DFT results

Q: What does scalar-relativistic r²SCAN give for an isolated pair of neutral Ge and Pt atoms (lowest electronic state found, relative to the separate atoms) (remark: not checked against measurements)?
A: The V(r = 0.35 Å) is 8599.3 eV, the V(r = 0.4 Å) is 5881.3 eV, the V(r = 0.45 Å) is 4150.3 eV, the V(r = 0.5 Å) is 2974.4 eV, the V(r = 0.6 Å) is 1554.9 eV and the V(r = 0.7 Å) is 862.5 eV.

Task: estimate the r²SCAN+rVV10 result for hydroxylated m-HfO₂(001) (7.6 bridging OH nm⁻²) after exchange of 7.6 OH nm⁻² for Br (surface unit cell of 1.05 nm²).
Answer: avg. Bader partial charge, added Br on 2 Hf -0.63 e and d_Br-Hf (avg.), added Br bound to 2 Hf 2.776 Å

Q: What does r²SCAN+rVV10 give for the reaction Ga (adatom) + In (top layer) → Ga (top layer) + In (adatom) (an adatom's exchange into the top layer) on clean (110) surface of InP (surface cell area 1.47 nm²) (remark: not checked against measurements)?
A: The activation energy is 1.02 eV and the reverse reaction barrier is 1.50 eV.

Q: What does binary-encounter-Bethe (BEB) theory on Hartree-Fock orbitals with an ωB97M-V threshold give for gaseous Bi(SiH3) (name: (silyl)bismuth) (remark: not checked against measurements)?
A: The peak electron-impact total ionization cross section (TICS) is 10.5 Å² and the electron energy at the peak of the ionisation cross section is 49 eV.